Crystal & Symmetry & Method & Zero-frequency electronic refractive index & Electronic part of the relative permittivity (ε$_{el}$) & Optical constant n at 589 nm & Birefringence in the long-wavelength limit & Δn(589 nm) & Photon energy at which the direct absorption coefficient reaches 1 μm⁻¹ [eV] \\
\hline
TlCu7S4 & P4/n & r²SCAN shifted to the HSE06 gap & 3.11 & 9.65 & 3.86 & 0.050 & 0.328 & 2.01 \\
actinium magnesium phosphide AcMg$_{3}$P$_{3}$ & #148 & r²SCAN+rVV10 shifted to the HSE06 gap & 2.75 & 7.59 & 3.15 & 0.105 & 0.222 & 2.44 \\
silver sulfide bromide (Ag$_{3}$SBr) & #63 & r²SCAN shifted to the HSE06 gap & 2.47 & 6.12 & 2.62 & 0.067 & 0.059 & 1.53 \\
PrTmS3 & P21/m & r²SCAN shifted to the HSE06 gap & 2.57 & 6.62 & 2.77 & 0.020 & 0.035 & 2.26 \\